Simulation summary

1. Cr2TaNbC4(11-20) in R-3m, #166, 6.1 Å thick film: DFT-PBEsol calculated energy gap 0.00 eV
2. Ba2IrO4 in P4/mmm, neutral O vacancy, 28-atom cell, from the pure elements: r2SCAN+D3(BJ)-ATM (remark: not the ground state; doubtful: it includes the strain energy of another functional's geometry) E_form 3.94 eV
3. ordered Sn0.25Si0.75Se2 in C2, #5: MACE-MPA-0 (machine-learned potential) average volume per atom 28.9 Å³/atom
4. Cr2NbMoN4 in P3m1, #156, neutral chromium vacancy (site 2 of 2), periodic cell with 32 atoms: DFT-HSE06 (remark: doubtful: the cells may be in different spin or electronic states, so their differences needn't come from the stated change) total spin magnetic moment of the cell 6.212 μB
5. Ti3Nb2Al2 in R-3m, neutral Nb vacancy, 28-atom cell, from the pure elements: DFT (LDA) (remark: doubtful: it includes the strain energy of another functional's geometry) E_form 2.60 eV
6. ordered Ga0.5Al0.5P in Pmm2, #25, neutral gallium vacancy (site 2 of 2), pure-element reservoirs, 48-atom supercell: r2SCAN+rVV10 E_form 4.94 eV
7. TaNbCo4Ga2 in P4/mmm, #123: SCAN net magnetic moment μ 0.50 μB per atom
8. Ca3Au9Sn2 in C2/m, #12: DFT-HSE06 density of states within about 0.4 eV of the Fermi energy 0.301 states/eV per atom
9. Sb4Te3 in C2/m, #12, molybdenum-on-antimony substitution (site 4 of 4), 1-in-24 replacement: PET-OMat-S (machine-learned potential) (remark: doubtful: it includes the strain energy of another functional's geometry) substitution energy 0.92 eV
10. HfZrVS6 in R3, #146, two-dimensional (2D) nanosheet, 2L: r2SCAN+D3(BJ) WF 6.30 eV
11. Sn3Ge7Si2 in Cm, #8, neutral germanium vacancy (site 2 of 7), periodic cell with 36 atoms: DFT-r2SCAN average outward breathing displacement of the defect's nearest neighbours -0.582 Å, largest displacement of a host atom 2.125 Å
12. Mg2CdZn5O8 in P3m1, #156, neutral native zinc interstitial, periodic cell with 48 atoms: r2SCAN+D3(BJ)+SOC calculated largest spacing between adjacent energy levels near the Fermi level 0.830 eV, calculated E_gap (HOMO-LUMO) 0.830 eV
13. MgMoN2 in P6_3/mmc, #194: DFT (LDA) calculated energy gap 0.74 eV
14. Hf6NbSn2 in P31m, #157, neutral antisite niobium on the hafnium sublattice (11-fold site), periodic cell with 27 atoms: MVS density of states within about 0.4 eV of the Fermi energy 0.590 states/eV per atom
15. CaBi2ZrO6 in R3, #146, neutral antisite zirconium on the bismuth sublattice (site 2 of 2), periodic cell with 30 atoms: DFT-r2SCAN total spin magnetic moment of the cell 1 μB
16. ordered In0.25Ga0.75 in P4mm, #99, cadmium-on-indium substitution, 1-in-8 replacement: DFT-PBEsol (remark: doubtful) density of states within about 0.4 eV of the Fermi energy 0.387 states/eV per atom